Calculated properties

Compound; Symmetry; System; expt.; Method; Remark; Result
Au2 Sn2 Sr3; C2/m, #12; -; -; HSE06; -; calculated band gap 0.0 eV
Ba2 O6 Sn1 Ti1; Fm-3m, #225; neutral titanium interstitial (Ti_i), cell size N_atoms = 40; -; r²SCAN; doubtful; largest spin moment on one atom 0.776 μB
FePdNi3; P-1; -; -; r²SCAN; -; formation energy 0.0 eV/atom
(100)-oriented Al2 Au2 Zr1 surface; P4/nmm, #129; thickness t = 8.1 Å; -; r²SCAN; -; surface energy 1.5 J/m2
Pt3 Rb2 S4; Fmmm, #69; neutral hydrogen interstitial defect (H_i), 36-atom simulation cell, with respect to the elemental phases; -; OFR2; doubtful: it includes the strain energy of another functional's geometry; formation energy 1.4 eV
Cl2 F2 K1 Ti1; P4/mmm, #123; -; -; OFR2; -; "density of states within about 0.4 eV of the Fermi level 0.384 states/eV per atom; spin polarisation near the Fermi level 98.99 %; largest spin moment on one atom 0.900 μB"
(110)-oriented zinc-blende aluminum arsenide surface; -; thickness t = 12.1 Å; bulk AlAs (F-43m): smallest direct gap = 3.0 eV (approximate); PBE0@PBE; -; calculated smallest direct gap 2.926 eV
ScAgSe2; P212121; -; -; r²SCAN; -; formation energy -1.3 eV/atom
Ir4 Nb5 Zn1; P4/mmm, #123; -; -; BEEF-vdW; -; density of states within about 0.4 eV of the Fermi level 0.813 states/eV per atom
FeIr7; Fm-3m; neutral Ir vacancy (site 1 of 3), 32-atom cell; -; HSE06; doubtful; net spin moment of the cell 0.603 μB
Ga1 Li1 Pt1 Zr1; F-43m, #216; -; -; r²SCAN+rVV10; -; formation energy -0.9 eV/atom
(10-10)-oriented Al3 Ru1 Ti2 surface; P63/mmc, #194; thickness t = 4.4 Å; -; PBEsol; -; calculated band gap 0.0 eV